Calculated properties

tetragonal SrHfO3, Lu_Hf defect, 1 out of 6 by HSE06 hybrid DFT -> calculated largest Eg near the Fermi energy 5.064 eV, calculated ε(lowest unoccupied) − ε(highest occupied) 0.000 eV, net spin magnetic moment per cell 1 μ_B, largest single-site spin moment (m_max) 0.264 μ_B [experimental value: undoped SrHfO3 (cubic perovskite, Pm-3m): band gap = 6.1 eV]